First-principles data

Formula & System & Functional & Remark & Bader charge of that O [e] \\
\hline
interstitial O in amorphous InGaZnO4 & charge -1, with O bonded to Ga at 1.89 Å, Zn at 2.09 Å, In at 2.19 Å & DFT (r2SCAN) & a learned potential made the glass; a lower form of another sort isn't counted & -1.01 \\
interstitial O in amorphous In-Ga-Zn oxide (In:Ga:Zn = 2:1:3) & charge -1, with O bonded to Ga at 1.89 Å, Zn at 1.94 Å, Zn at 2.12 Å & DFT (r2SCAN) & a learned potential made the glass & -1.04 \\
interstitial O in non-crystalline Ga-Zn oxide of metal ratio Ga:Zn = 2:1 & charge state -1, bond lengths O–Zn 1.98 and 2.04 Å, O–Ga 2.05 Å & DFT (r2SCAN) & a learned potential made the glass & -0.97 \\
interstitial oxygen in amorphous indium gallium zinc oxide (In:Ga:Zn = 3:1:1) & charge -1, with O bonded to In at 2.27 Å, In at 2.36 Å, Zn at 2.45 Å, In at 2.50 Å & DFT (r2SCAN) & a learned potential made the glass & -0.88 \\
interstitial O in non-crystalline In-Ga oxide of metal ratio In:Ga = 2:1 & charge -1, with O bonded to Ga at 2.00 Å, In at 2.17 Å, In at 2.19 Å, In at 2.25 Å & DFT (r2SCAN) & a learned potential made the glass & -1.29 \\
interstitial oxygen in amorphous indium gallium zinc oxide (In:Ga:Zn = 1:3:2) & charge -1, with O bonded to Ga at 1.99 Å, Ga at 2.10 Å, Zn at 2.26 Å, Ga at 2.27 Å & DFT (r2SCAN) & a learned potential made the glass; a lower form of another sort isn't counted & -1.04 \\
interstitial O in amorphous In-Zn oxide (In:Zn = 1:1) & charge -1, with O bonded to Zn at 2.09 Å, Zn at 2.13 Å, Zn at 2.13 Å, In at 2.18 Å & DFT (r2SCAN) & a learned potential made the glass & -1.04 \\
interstitial O in amorphous In-Ga oxide (In:Ga = 1:5) & charge -1, with O bonded to Ga at 1.92 Å, Ga at 2.00 Å, Ga at 2.06 Å & DFT (r2SCAN) & a learned potential made the glass & -1.07 \\
interstitial O in non-crystalline In-Zn oxide of metal ratio In:Zn = 2:1 & charge -1, with O bonded to Zn at 1.99 Å, In at 2.23 Å, In at 2.26 Å, In at 2.29 Å & DFT (r2SCAN) & a learned potential made the glass; a lower form of another sort isn't counted & -1.13 \\
interstitial oxygen in amorphous indium gallium zinc oxide (In:Ga:Zn = 1:2:1) & charge state -1, bond lengths O–Ga 1.86 and 1.98 Å, O–In 2.39 Å & DFT (r2SCAN) & a learned potential made the glass; a lower form of another sort isn't counted; the holes would rather be in the valence band & -1.09 \\